DFT results

compound  space group  system  theory  result
Au$_3$AgIn$_3$Sb$_2$  C222, No. 21  -  r²SCAN  formation energy -0.12 eV/atom
NaBe2Zn2P3  R-3m  R-3m order with 100% unlike pairs  PET-OMat-S+D3(BJ) (machine-learned potential)  shear modulus (Hill average) 32.75 GPa; Young's modulus (Hill average) 84.14 GPa; highest zone-centre vibration of the computed cell 576.1 cm⁻¹; energy relative to the R-3m order with 67% unlike pairs -17.34 meV/atom; Poisson's ratio (Hill average) 0.285; longitudinal speed of sound in a polycrystal 5.626 km/s
C$_4$Cl$_6$Ge$_2$O$_4$Ru  P2$_1$/c, No. 14  -  rVV10  computed band gap 2.84 eV
U$_3$O$_8$  P$\bar{3}$1m, No. 162  -  HSE12s  largest spin moment on one atom 0.899 μB